Crystal  Space group  Case  Method  Remark  Result  measured
Mg3S2Se  Immm  (100) surface, 7.4 Å film  PBEsol  -  computed energy gap 1.61 eV  -
Cu₃IrRh₃ (0001) surface  #176  film 6.5 angstroms in thickness  HSE06  -  computed energy gap 0.00 eV  -
PtSe₈Sn₂Ta  #6  -  HSE06+D3(BJ)  -  computed energy gap 0.00 eV  -
PuGe3  Pm-3m  -  PBEsol  not the ground state  lattice parameter a 4.183 angstrom  a = 4.223 Å (cubic)
Al₁₆Co₁₅Ti  #225  -  LDA  -  D(E) averaged from about 0.4 eV below to about 0.4 eV above E_F 0.645 states/eV per atom; maximum site-projected spin moment 0.001 Bohr magnetons  -
CdHgPb₂Se₈Sn₄  #10  -  PBEsol  -  D(E) averaged from about 0.4 eV below to about 0.4 eV above E_F 0.243 states/eV per atom  -
BaO₃Sn₂ (0 0 1) surface  #74  film 15.4 angstroms in thickness  HSE06  -  ionization potential 4.64 eV  -
Ga₆Ir₄Y  #121  -  PET-OMAD-S (machine-learned potential)  -  second-order elastic constant C44 66.34 GPa; VRH Poisson's ratio 0.317; polycrystalline longitudinal sound velocity 4.639 km/s; polycrystalline transverse sound velocity 2.403 km/s; θ_D from elastic constants 307.3 K  -
BaCu₂InSe₄  #121  -  PBEsol  -  ΔH_f -0.69 eV/atom  -
Eu2H3Br  P-3m1  (11-20) surface, 4.0 Å film  PBEsol  -  film thickness (nucleus to nucleus) 2.421 angstrom; closest atom–atom distance 2.308 angstrom  -
HfLi₂O₆Te  #146  neutral oxygen vacancy (V_{O}) (4-fold site), pure-element reservoirs, 70-atom supercell  LDA  doubtful: it includes the strain energy of another functional's geometry  energy of formation 3.36 eV  -
Li2PtH6  Fm-3m  (111) surface, 7.6 Å film  r2SCAN  -  ionization potential 6.48 eV  -